Calculated properties

compound, symmetry, theory, remark, energy of mixing from MgAu2Se4 and MgAu2S4 in the I41/a structure [meV/atom]
Mg2Au4Se5S3, P1, optPBE-vdW, doubtful: it includes the strain energy of another functional's geometry, 2.204